| Crystal | Symmetry | Method | Remark | Cell volume per atom [Å³ per atom] |
|---|---|---|---|---|
| HgGeSe | Pmn21 | PET-OMat-S (machine-learned potential) | doubtful: it relaxed to a cell whose proportions differ from the given one's by over 8% | 29.1 |
| Al1 Ga1 Se4 Tl2 | I-42m, tetragonal | MACE-MPA-0 (machine-learned potential) | - | 27.8 |